DFT results

Crystal	Space group	Case	Theory	Displacement Δz from the ideal bulk site along the outward normal of the vicinal surface [Å]	Average change from bulk in the lengths of bonds to neighboring atoms [%]	Centre of the occupied d band (εd − EF) [eV]
ruthenium aluminide	#221	kink in a step parallel to the [1-11] direction on the (110) facet, unreconstructed (6 5 -2) vicinal slab, 8.6 Å between kinks, 8.0 Å terraces, kink with a deficit of 0.5 Al atoms relative to the crystal and its terraces, 8-fold coordinated Ru (neighbours within 3.09 Å)	DFT-PBEsol	-0.21	-3.3	-1.92